Calculated properties

bare AlN(10-10), C atom (bonded to 2 H, O and C) of intact adsorbed EtOH, coverage 1.08 per nm² by PBEsol ΔSCF on r²SCAN+rVV10 geometries (remark: not checked against measurements; at best metastable, as a reacted form is lower) → core-level C 1s binding-energy shift (relative to C bonded to 2 H, O and C in gaseous EtOH) -0.12 eV
dehydrated amorphous SiO2 with strained, exposed Si sites and 1.4 free OH/nm², C atom (in C6H16NSi; bonded to H, N and 2 C; one of 2 alike) of reacted SiH3(NiPr2) (split into C6H16NSi (on O) and H (on Si)), adsorbate coverage of 0.69 per nm² by HSE06 ΔSCF on r²SCAN+rVV10 geometries (remark: not checked against measurements; one small patch, and a learned potential made the glass; the surface is metastable, as it has a lower form; other products may be lower) → core-level C 1s binding-energy shift (relative to C bonded to H, N and 2 C in gaseous SiH3(NiPr2)) -0.12 eV
OH- and H-passivated Si(100)-2×1 (one of each per dimer, OH lining one side of the row and H the other), C atom (in C8H25N4Zr; bonded to 3 H and N; one of 8 alike) of reacted Zr(NMe2)4 (turned into C8H25N4Zr (with H from the slab, on O)), adsorbate coverage of 0.85 per nm² by HSE06 ΔSCF on r²SCAN+rVV10 geometries (remark: not checked against measurements; other products may be lower) → core-level C 1s binding-energy shift (relative to C bonded to 3 H and N in gaseous Zr(NMe2)4) -0.82 eV
bare W(110) slab, C atom (in C6H18HfN3; bonded to 3 H and N; one of 6 alike) of the adsorbed product of the step Hf(NMe2)4 → Hf(NMe2)3* + NMe2*, adsorbate coverage of 0.88 per nm² by r²SCAN ΔSCF on r²SCAN+rVV10 geometries (remark: not checked against measurements; the product may have lower forms) → core-level C 1s binding-energy shift (relative to C bonded to 3 H and N in gaseous Hf(NMe2)4, after adding the adsorbate-free surface's work function) -0.55 eV, initial-state part of the C 1s shift (relative to C bonded to 3 H and N in gaseous Hf(NMe2)4, after adding the adsorbate-free surface's work function) 1.93 eV, final-state (screening) part of the C 1s shift (relative to C bonded to 3 H and N in gaseous Hf(NMe2)4, after adding the adsorbate-free surface's work function) -2.48 eV
amorphous Si3N4 bearing 4.3 NH2 groups and 4.3 NH groups per square nanometer, C atom (in CO; bonded to O, and to N and Si of the surface) of reacted CO (inserted into a surface Si-N bond), adsorbate coverage of 0.86 per nm² by r²SCAN ΔSCF on r²SCAN+rVV10 geometries (remark: not checked against measurements; one small patch, and a learned potential made the glass; the surface is metastable, as it has a lower form; other products may be lower; less sure, as electrons probably drifted into a level that the hole pulls down) → core-level C 1s binding-energy shift (relative to C bonded to O in gaseous CO) -5.80 eV, final-state (screening) part of the C 1s shift (relative to C bonded to O in gaseous CO) -4.05 eV
amorphous Al2O3 with 7.2 OH per nm², C atom (bonded to 3 H and N; one of 4 alike) of intact adsorbed SiMe2(NMe2)2, coverage 0.90 per nm² by r²SCAN ΔSCF on r²SCAN+rVV10 geometries (remark: not checked against measurements; one small patch, and a learned potential made the glass; the surface is metastable, as it has a lower form) → core-level C 1s binding-energy shift (relative to C bonded to 3 H and N in gaseous SiMe2(NMe2)2) 0.22 eV, initial-state part of the C 1s shift (relative to C bonded to 3 H and N in gaseous SiMe2(NMe2)2) 1.18 eV, final-state (screening) part of the C 1s shift (relative to C bonded to 3 H and N in gaseous SiMe2(NMe2)2) -0.96 eV
4H-CSi, P_C–C_i complex, 4H polytype, charge +1, on the C site with 4 Si at 1.89 Å, atom: C with 1 C at 1.48 Å, 2 Si at 1.80 to 1.89 Å and 1 P at 1.87 Å, part of the defect by r²SCAN ΔSCF (remark: such values missed their lab check) → core-level C 1s binding-energy shift (relative to the mean over C's sites in the perfect crystal) 0.60 eV, initial-state part of the C 1s shift (relative to the mean over C's sites in the perfect crystal) 0.92 eV, final-state (screening) part of the C 1s shift (relative to the mean over C's sites in the perfect crystal) -0.32 eV
Ru(0001), with a quarter layer of O in hcp hollows (2×2), C atom (bonded to 3 H and C) of intact adsorbed Si(nPr)Cl3, coverage 0.99 per nm² by r²SCAN ΔSCF on r²SCAN+rVV10 geometries (remark: not checked against measurements; at best metastable, as a reacted form is lower) → core-level C 1s binding-energy shift (relative to C bonded to 3 H and C in gaseous Si(nPr)Cl3, after adding the adsorbate-free surface's work function) -1.34 eV, initial-state part of the C 1s shift (relative to C bonded to 3 H and C in gaseous Si(nPr)Cl3, after adding the adsorbate-free surface's work function) 1.08 eV, final-state (screening) part of the C 1s shift (relative to C bonded to 3 H and C in gaseous Si(nPr)Cl3, after adding the adsorbate-free surface's work function) -2.42 eV
bare Mo(110) slab, C atom (in C5H5; bonded to H and 2 C, and to Mo of the surface) of the adsorbed product of the step RuCp2 → Ru(C5H5)* + C5H5*, adsorbate coverage of 0.89 per nm² by PBEsol ΔSCF on r²SCAN+rVV10 geometries (remark: not checked against measurements; the product may have lower forms) → core-level C 1s binding-energy shift (relative to C bonded to H, 2 C and Ru in gaseous RuCp2, after adding the adsorbate-free surface's work function) -1.32 eV
bare Rh(111) slab, C atom (bonded to 3 H and C) of intact adsorbed EtCOOH, adsorbate coverage of 1.01 per nm² by PBEsol ΔSCF on r²SCAN+rVV10 geometries (remark: not checked against measurements; the hole is probably overscreened in this small cell; a charge-transfer final state, so the main line may lie higher) → core-level C 1s binding-energy shift (relative to C bonded to 3 H and C in gaseous EtCOOH, after adding the adsorbate-free surface's work function) -0.26 eV
bare Co(0001) slab, C atom (in C6H6N; bonded to H and 2 C; one of 2 alike) of the adsorbed product of the step aniline → NHPh* + H* (aniline dissociates at a bond to H), adsorbate coverage of 1.19 per nm² by r²SCAN ΔSCF on r²SCAN+rVV10 geometries (remark: not checked against measurements; the product may have lower forms) → core-level C 1s binding-energy shift (relative to C bonded to H and 2 C in gaseous aniline, 1.39 and 1.40 Å from its heavy neighbours, after adding the adsorbate-free surface's work function) -0.18 eV, initial-state part of the C 1s shift (relative to C bonded to H and 2 C in gaseous aniline, 1.39 and 1.40 Å from its heavy neighbours, after adding the adsorbate-free surface's work function) 2.64 eV, final-state (screening) part of the C 1s shift (relative to C bonded to H and 2 C in gaseous aniline, 1.39 and 1.40 Å from its heavy neighbours, after adding the adsorbate-free surface's work function) -2.82 eV
SiO2 on the polar faces of 4H-SiC (model 3), C atom (bonded to 4 Si at 1.90 to 1.96 Å; 1.9 Å from the defect's centre; 1.2 Å into the 4H-SiC from the interface at the Si face (0001) of 4H-SiC) at a Si dangling bond (backed by three C) (charge 0; spin moment 1 μB; 0.7 Å into the 4H-SiC from the interface at the Si face (0001) of 4H-SiC) in a stack by PBEsol ΔSCF on HSE06 geometries (remark: atoms' shifts narrowly missed their lab check; one small model of the interface; the mean of any spin-split line) → core-level C 1s binding-energy shift (relative to the mean line inside the 4H-SiC without the defect) 0.42 eV
bare Cu(111) slab, C atom (bonded to O and Ru, and to Cu of the surface; one of 2 alike) of intact adsorbed tricarbonyl(1,3-cyclohexadiene)ruthenium, adsorbate coverage of 1.14 per nm² by PBEsol ΔSCF on r²SCAN+rVV10 geometries (remark: not checked against measurements; at best metastable, as a reacted form is lower) → core-level C 1s binding-energy shift (relative to C bonded to O and Ru in gaseous Ru(chd)(CO)3, after adding the adsorbate-free surface's work function) -2.00 eV
clean (-111)-oriented monoclinic HfO2 surface, C atom (bonded to 3 H and N, and to Hf of the surface) of intact adsorbed HfCp(NMe2)3, adsorbate coverage of 0.76 per nm² by HSE06 ΔSCF on r²SCAN+rVV10 geometries (remark: not checked against measurements) → core-level C 1s binding-energy shift (relative to C bonded to 3 H and N in gaseous HfCp(NMe2)3) 0.25 eV
bare Ir(111), C atom (in CH3Ga; bonded to 3 H and Ga) of reacted GaMe3 (split into CH3Ga (on Ir) and 2 × CH3 (on Ir)), coverage 0.98 per nm² by RPBE ΔSCF on r²SCAN+rVV10 geometries (remark: not checked against measurements; other products may be lower) → core-level C 1s binding-energy shift (relative to C bonded to 3 H and Ga in gaseous GaMe3, after adding the adsorbate-free surface's work function) -0.57 eV
bare RuAl(110) surface, C atom (bonded to 3 H and N; one of 2 alike) of intact adsorbed SiMe3(NMe2), adsorbate coverage of 1.00 per nm² by RPBE ΔSCF on r²SCAN+rVV10 geometries (remark: not checked against measurements) → core-level C 1s binding-energy shift (relative to C bonded to 3 H and N in gaseous SiMe3(NMe2), after adding the adsorbate-free surface's work function) -0.83 eV